| compound | space group | theory | split-off energy of the valence edge in r2SCAN [eV] | spin splitting at the valence edge in r2SCAN [meV] | spin splitting at the conduction edge in r2SCAN [meV] | Rashba coefficient of the conduction edge in r2SCAN [eV Å] | valley splitting of the valence edge in r2SCAN [meV] |
|---|---|---|---|---|---|---|---|
| NbAg$_{3}$Te$_{4}$ | P$\bar{4}$3m | r2SCAN with spin-orbit coupling | 0.298 | 2 | 0.000 | 0.04 | 0.000 |